First-principles data

ScAl2N3 (Immm)
functional: HSE06
calculated E<sub>g</sub>: 2.6 eV

Zr<sub>2</sub>TiN<sub>4</sub> (P2/m)
functional: r²SCAN
V/N: 12 Å³/atom

Y<sub>2</sub>FeTiO<sub>6</sub> (P2<sub>1</sub>/c)
functional: r²SCAN
G-modulus: 77 GPa
elastic modulus: 203 GPa

CdZnIn<sub>4</sub>Se<sub>4</sub>S<sub>4</sub> (F-43m)
functional: DD-r2SCANH with spin-orbit coupling
minimum direct energy gap less the fundamental gap with the dielectric-dependent hybrid DD-r²SCANH: 0.11 eV

RbAuSe (Cmcm)
functional: r2SCAN+rVV10
E<sub>form</sub>: -0.8 eV atom⁻¹

Li<sub>2</sub>BaSi (Pmmn)
functional: r2SCAN+rVV10
calculated E<sub>g</sub>: 0.0 eV

Sr<sub>3</sub>NiCu<sub>3</sub> (C2/m)
functional: r²SCAN
magnetization M: 0.0 μB per atom

LiNbO3-type MgTiO<sub>3</sub>
functional: HSE06
calculated E<sub>g</sub>: 5.2 eV
experimental value: MgTiO3 (geikielite, R-3): band gap = 3.7 eV

Nb<sub>2</sub>C (Pnma)
functional: r²SCAN
G-modulus: 127 GPa
elastic modulus: 323 GPa

NaCu<sub>9</sub> (P4/nmm)
functional: r²SCAN
mass density: 7.02 g cm⁻³
energy above the convex hull of competing phases: 65 meV per atom
E<sub>coh</sub> per atom: 3.55 eV atom⁻¹
density of states at the Fermi level: 0.32 per eV per atom

Ti3Cu2Ga (Fd-3m)
functional: r²SCAN
V/N: 15 Å³/atom

AgNb<sub>3</sub>O<sub>8</sub> (C2/c)
functional: r²SCAN
magnetization M: 0.0 μB per atom

Zr3TaN4 (P4/mmm)
functional: r²SCAN
incompressibility: 281 GPa

RbGaC9Te2 (C2/m)
functional: r2SCAN+rVV10
mass density: 3.66 g cm⁻³
energy above the convex hull of competing phases: 47 meV per atom
E<sub>coh</sub> per atom: 6.23 eV atom⁻¹
density of states at the Fermi level: 0.02 per eV per atom

Y<sub>2</sub>CoSi (P6<sub>3</sub>/mmc)
functional: r²SCAN
E<sub>form</sub>: -0.5 eV atom⁻¹

scheelite-type RbReO<sub>4</sub>
functional: r²SCAN
magnetization M: 0.0 μB per atom

K<sub>3</sub>SbTe<sub>3</sub> (R3m)
functional: HSE06+D3
calculated E<sub>g</sub>: 1.4 eV

TbBeP (P63/mmc), (20-23) surface
functional: r²SCAN
E<sub>surf</sub>: 1.5 J/m^2

Li<sub>3</sub>Ba<sub>3</sub>LaSm<sub>2</sub>O<sub>9</sub> (C222<sub>1</sub>)
functional: HSE06
remark: 4f levels left out
calculated E<sub>g</sub>: 4.4 eV

NiCu3 (Cmmm)
functional: r²SCAN
remark: the magnetic order is undecided
magnetization M: 0.1 μB per atom

La<sub>9</sub>C<sub>56</sub> (C2/m)
functional: r2SCAN+rVV10
mass density: 4.32 g cm⁻³
energy above the convex hull of competing phases: 4 meV per atom
E<sub>coh</sub> per atom: 7.39 eV atom⁻¹
density of states at the Fermi level: 0.21 per eV per atom

Y<sub>3</sub>PtC (Cmcm)
functional: PBEsol
magnetization M: 0.0 μB per atom

Ca<sub>2</sub>Sn (P-62m)
functional: r2SCAN+rVV10
magnetization M: 0.0 μB per atom

Li<sub>9</sub>Sr<sub>2</sub>Cu<sub>19</sub> (P-3m1)
functional: r2SCAN+rVV10
magnetization M: 0.0 μB per atom

Co15IrPt56 (Cm)
functional: r²SCAN
mass density: 18.95 g cm⁻³
energy above the convex hull of competing phases: 21 meV per atom
E<sub>coh</sub> per atom: 5.60 eV atom⁻¹
density of states at the Fermi level: 0.90 per eV per atom

Mo<sub>3</sub>Ir<sub>3</sub>Ga (P6<sub>3</sub>/m)
functional: r2SCAN+rVV10
V/N: 15 Å³/atom

LaPtAs (P63/mmc)
functional: r²SCAN
G-modulus: 45 GPa
elastic modulus: 118 GPa

Ni<sub>6</sub>V<sub>2</sub>Mo<sub>2</sub>O<sub>17</sub> (R32)
functional: r2SCAN+U+rVV10
V/N: 11 Å³/atom

Cd1 Ce1 Cu4 (F$\bar{4}$3m)
functional: r²SCAN
V/N: 16 Å³/atom

Li<sub>2</sub>BiAsS<sub>4</sub>(011) slab (P2<sub>1</sub>)
functional: r2SCAN+D4
E<sub>surf</sub>: 0.4 J/m^2

Gd<sub>7</sub>Rh<sub>17</sub> (P-43m), neutral Rh vacancy
functional: r²SCAN
vacancy-induced change in total magnetic moment: 0.81 μ_B

K<sub>8</sub>Sr<sub>9</sub>Sn<sub>7</sub>HCl<sub>38</sub>F (P1)
functional: HSE06
calculated E<sub>g</sub>: 3.9 eV